Calculated properties

crystal & symmetry & theory & formation energy [eV per atom] \\
\hline
Rb2TlH3S3 & Cm & HSE06 & -0.65 \\
BaSiS3 & Pnma & r2SCAN+rVV10 & -1.53 \\
Pb3(CN2)S2 & Cmc21 & r2SCAN+rVV10 & -0.29 \\
CaGe2 & I41/amd & r²SCAN & -0.43 \\
SnP3 & R-3m & r²SCAN & -0.03 \\
LaPtAuCd2 & I4mm & r²SCAN & -0.71 \\
TlZnMoO4(OH) & Pnma & r2SCAN+rVV10 & -1.70 \\
Y2PdTe6 & C2/m & r2SCAN+rVV10 & -0.89 \\